According to rev-vdW-DF2, surface-bound CH3NC(CH3)NCH on aluminum-terminated NiAl(100) (remark: this method missed its lab check) has a formation energy taking CH4(g), NH3(g) and H2(g) as reference states of 2.89 eV.
According to HSE06 hybrid DFT, an interface-adjacent H interstitial at the coherent In0.5Ga0.5As/InP(001) heterointerface (8.9 Å into the In0.5Ga0.5As from interface 1, bonded to 1 As at charge +1, bonded to 1 Ga at charge -1, Fermi level at the VBM of In0.5Ga0.5As, against H2 molecules) (remark: one site in one model; not checked against measurements) has a formation energy (q = +1) of 0.61 eV, a formation energy (q = 0) of 1.70 eV and a formation energy (q = -1) of 2.12 eV.
At the HSE06 hybrid DFT level, a Si vacancy near the interface of SiO2 on the (1-100) face of 4H-SiC (5.5 Å into the 4H-SiC from interface 1, at a site bonded to 4 C, Fermi level at the VBM of 4H-SiC, against Si) (remark: one site in one model; the defect moves or rebonds away from this site; not checked against measurements) shows a formation energy (q = +2) of 3.91 eV, a formation energy (q = +1) of 5.17 eV and a formation energy (q = 0) of 7.24 eV.
According to rev-vdW-DF2, COOH adsorbed on Mo(110) precovered with 2.3 (EtCp) per nm² (1.75 nm² cell) (remark: this method missed its lab check on clean surfaces) has a formation energy taking H2O(g), CH4(g) and H2(g) as reference states of 0.85 eV.
At the optB88-vdW//rev-vdW-DF2 level, H(ads) on Ir(211) predosed with F to 12.8 atoms per nm² (surface cell area 1.09 nm²) (remark: the same calculation in rev-vdW-DF2 missed its lab check on clean surfaces) shows a formation energy w.r.t. H2 gas of -0.22 eV and a weakening of adsorption relative to the clean surface (positive if weaker) of 0.50 eV.
According to RPBE//rev-vdW-DF2, CH3CHCH adsorbed on Al-terminated Ni2Al3(10-11) (remark: the same calculation in rev-vdW-DF2 missed its lab check) has an energy of formation from CH4(g) and H2(g) of 3.03 eV.
At the r2SCAN meta-GGA level, interstitial C near the interface of Al2O3 on 4H-SiC(0001) (1.0 Å into the amorphous Al2O3 from interface 1, the Si face, (0001), of 4H-SiC against Al2O3, bonded to 1 O + 1 Si at charge +2, bonded to 1 Al + 1 H + 1 O + 1 Si at charge -2, Fermi level at the VBM of 4H-SiC, against graphite) (remark: one site in one model; includes a wider rearrangement of the stack; the defect moves or rebonds away from this site; not checked against measurements) shows a formation energy (q = -1) of 5.96 eV.
At the r²SCAN+rVV10//rev-vdW-DF2 level, SiH3 on Si-terminated tetragonal MoSi2(112) with 6.5 CH3 nm⁻² preadsorbed (surface cell area 1.24 nm²) (remark: the same calculation in rev-vdW-DF2 missed its lab check on clean surfaces; the surface itself rearranges; the layer has a lower arrangement that the search missed; may include a further rebuilding of the surface) shows an energy of formation from SiH4(g) and H2(g) of -0.43 eV and a weakening of adsorption relative to the clean surface (positive if weaker) of 0.42 eV.
According to r2SCAN meta-GGA, O interstitial near the a-Al2O3/β-Ga2O3(-201) interface (4.2 Å into the β-Ga2O3 from interface 1, bonded to 2 O at charge +2, bonded to 3 Ga at charge -2, Fermi level at the VBM of β-Ga2O3, against O2 molecules) (remark: one site in one model; not converged with the cell's size; not checked against measurements) has a formation energy (q = -2) of 6.50 eV.
At the rev-vdW-DF2 level, atomic Ti adsorbed on Al-terminated γ-TiAl(110) precovered with 17.5 Al per nm² (surface cell area 1.37 nm²) (remark: this method missed its lab check on clean surfaces) shows a ΔE_form vs. Ti(s) of 0.90 eV and a weakening of adsorption relative to the clean surface (positive if weaker) of 0.32 eV.
According to HSE06 hybrid DFT, fluorine interstitial in a-InGaZnO4 (site where it relaxes to a fluoride ion in the -1 charge state, F coordinated to Ga (1.94 Å) and Zn (2.00 Å), Fermi level at the CBM, relative to ½F2) (remark: a learned potential made the glass; not checked against measurements; one site in one model; includes a lasting rearrangement of the glass) has a defect formation energy, q = -1 of -3.18 eV.
At the RPBE//rev-vdW-DF2 level, SiH3 adsorbed on Ni/Si-terminated NiSi(111) precovered with 1.9 Me-amd per nm² (1.54 nm² cell, Me-amd: N,N'-dimethylacetamidinate) (remark: the same calculation in rev-vdW-DF2 missed its lab check on clean surfaces; the layer rearranges into a higher form than its reference, and a lower one may exist; the search may have missed a lower arrangement of the layer) shows an energy of formation from SiH4(g) and H2(g) of -0.86 eV.
According to HSE06 hybrid DFT, interstitial F in amorphous Ga-Zn oxide (Ga:Zn = 1:1) (mean over 5 sites with 1 Ga + 1 Zn around the defect's anion, Fermi level at the conduction band minimum, against ½F2) (remark: a learned potential made the glass; not checked against measurements) has a defect formation energy, q = -1 of -3.68 eV.
At the rev-vdW-DF2 level, adsorbed cyclo-C(CH3)(SiCl)CHCHCHCH on the Si-terminated (210) surface of HfSi (indexed with b < c < a) (remark: this method missed its lab check; some starts fell apart, so it may be short-lived) shows a ΔEf [CH4(g)/SiH4(g)/HCl(g)/H2(g) reference] of 3.87 eV.
At the r²SCAN+rVV10//rev-vdW-DF2 level, the HCOO adsorbate on Rh(100) (remark: the same calculation in rev-vdW-DF2 missed its lab check) shows a formation energy taking H2O(g), CH4(g) and H2(g) as reference states of 1.09 eV.
At the r2SCAN meta-GGA level, near-interface V_O in a ZrO2/SiO2/Si(001) heterostructure (2.3 Å into the amorphous SiO2 from interface 3, the second interface of SiO2 with ZrO2, at a site bonded to 2 Si, Fermi level at the VBM of Si, against O2 molecules) (remark: one site in one model; not converged with the cell's size; not checked against measurements) shows a formation energy (q = +1) of 6.99 eV.
According to r2SCAN meta-GGA, a single Ge vacancy in the near-interface region of HfO2 on (001)-oriented Ge (interface 1 (upper (001) face of Ge, against HfO2), 7.5 Å into the Ge, site coordinated by 4 Ge, EF at VBM of Ge, Ge reference) (remark: one site in one model; a nearby site is lower; a lower state of another sort isn't counted; not checked against measurements) has a formation energy (q = 0) of 2.80 eV.
According to rev-vdW-DF2, TaCl adsorbed on the Si-terminated TaSi2(10-12) surface precovered with 15.7 Si atoms/nm² (surface cell area 1.53 nm²) (remark: this method missed its lab check on clean surfaces; an adsorbed state may be short-lived; the layer has a lower arrangement that the search missed; the layer is metastable) has a formation energy with Ta(s), HCl(g) and H2(g) as reference states of -2.32 eV.
According to rev-vdW-DF2, SiH2CH3 adsorbed on Co/Si-terminated CoSi(100) precovered with 2.6 acac per nm² (1.56 nm² cell, acac: acetylacetonate) (remark: this method missed its lab check on clean surfaces) has a formation energy taking CH4(g), SiH4(g) and H2(g) as reference states of 0.21 eV.
At the r²SCAN+rVV10//rev-vdW-DF2 level, CHCCCC on the Al/Ru-terminated (110) surface of RuAl (remark: the same calculation in rev-vdW-DF2 missed its lab check; the slab's lower magnetic state isn't used) shows an energy of formation from CH4(g) and H2(g) of 7.71 eV.
According to HSE06 hybrid DFT, amorphous indium gallium zinc oxide (In:Ga:Zn = 3:1:1 in atomic ratio) with interstitial oxygen (at a site where it sits at charge 0 as a peroxide ion, one O bonded to In at 2.26, 2.29 and 2.31 Å, the other O to In at 2.27 and 2.28 Å, EF at the CBM, referenced to ½O2) (remark: a learned potential made the glass; not checked against measurements, and a related check on crystals missed; one site in one model; includes a lasting rearrangement of the glass) has a defect formation energy, q = -2 of 0.06 eV.
At the HISS level, nitrogen on the oxygen site near the interface of a-HfO2 on a-InGa3Zn2O8 (1.9 Å into the amorphous HfO2 from interface 1, at a site bonded to 3 Hf + 1 Zn, Fermi level at the VBM of amorphous InGa3Zn2O8, against N2 molecules and O2 molecules) (remark: one site in one model; not checked against measurements) shows a formation energy (q = 0) of 5.58 eV and a formation energy (q = -1) of 8.30 eV.
According to optB88-vdW//rev-vdW-DF2, CH3CCH3 on the (001) face of Al/Cu-terminated η2-CuAl in the b < c < a setting (remark: the same calculation in rev-vdW-DF2 missed its lab check) has an energy of formation from CH4(g) and H2(g) of 1.94 eV.
According to r²SCAN+rVV10//rev-vdW-DF2, CH2CHCH/Si-terminated NiSi2(111) with an O precoverage of 7.8 nm⁻² (surface cell area 1.15 nm²) (remark: the same calculation in rev-vdW-DF2 missed its lab check on clean surfaces; the surface itself rearranges; the layer rearranges into a lower form than its reference; the layer has a lower arrangement that the search missed; the search may have missed a lower arrangement of the layer; may include a further rebuilding of the surface) has an energy of formation from CH4(g) and H2(g) of 3.90 eV and a weakening of adsorption relative to the clean surface (positive if weaker) of 0.97 eV.
According to HISS, interstitial H near the interface of Si3N4 on GaN(1-100) (3.4 Å into the amorphous Si3N4 from interface 2, bonded to 1 N at charge +1, bonded to 1 Si at charge -1, Fermi level at the VBM of GaN, against H2 molecules) (remark: one site in one model; not converged with the cell's size; not checked against measurements) has a formation energy (q = +1) of -3.71 eV.
According to r²SCAN+rVV10, an interstitial H atom close to the interface of amorphous Al2O3 with single-layer MoS2 (6.5 Å into the amorphous Al2O3 from interface 1, bonded to 1 O at charge +1, bonded to 2 Al at charge -1, Fermi level at the VBM of monolayer MoS2, against H2 molecules) (remark: one site in one model; its depth differs with its charge; not checked against measurements) has a formation energy (q = -1) of 2.22 eV.
At the HISS level, H_i near the o-HfO2(100)/a-Al2O3 interface (3.5 Å into the amorphous Al2O3 from interface 1, bonded to 1 O at charge +1, bonded to 2 Al at charge -1, Fermi level at the VBM of orthorhombic HfO2, against H2 molecules) (remark: one site in one model; its depth differs with its charge; not checked against measurements) shows a formation energy (q = +1) of -3.87 eV.
At the rev-vdW-DF2 level, SiCl adsorbed on Ru/Si-terminated CsCl-type RuSi(110) precovered with 14.4 Si per nm² (0.97 nm² cell) (remark: this method missed its lab check on clean surfaces; the surface itself rearranges; an adsorbed state may be short-lived) shows a formation energy taking SiH4(g), HCl(g) and H2(g) as reference states of -1.15 eV and a weakening of adsorption relative to the clean surface (positive if weaker) of 0.41 eV.
At the r2SCAN meta-GGA level, a Si vacancy near the interface of Si3N4 on Si(111) (7.0 Å into the Si from interface 1, at a site bonded to 4 Si, Fermi level at the VBM of Si, against Si) (remark: one site in one model; a nearby site is lower; a lower state of another sort isn't counted; not converged with the cell's size; not checked against measurements) shows a formation energy (q = -2) of 5.31 eV.
At the HSE06 hybrid DFT level, the N_O centre near the interface of Al2O3-capped Al0.25Ga0.75N(0001) (2.9 Å into the amorphous Al2O3 from interface 2, the N face, (000-1), of Al0.25Ga0.75N against Al2O3, at a site bonded to 3 Al, Fermi level at the VBM of Al0.25Ga0.75N, against N2 molecules and O2 molecules) (remark: one site in one model; not checked against measurements) shows a formation energy (q = 0) of 5.66 eV and a formation energy (q = -1) of 7.56 eV.
At the r2SCAN meta-GGA level, nitrogen on the oxygen site near the interface of a-SiO2 on a-InGaZnO4 (2.5 Å into the amorphous InGaZnO4 from interface 1, at a site bonded to 1 Ga + 1 In + 1 Zn, Fermi level at the VBM of amorphous InGaZnO4, against N2 molecules and O2 molecules) (remark: one site in one model; not checked against measurements) shows a formation energy (q = 0) of 4.70 eV and a formation energy (q = -1) of 5.59 eV.
At the rev-vdW-DF2 level, Al(C2H5)(CH3O) on Al-terminated D0₂₃-ZrAl3(110) (remark: this method missed its lab check) shows a formation energy referenced to solid Al and gas-phase CH4, H2O and H2 of 0.07 eV.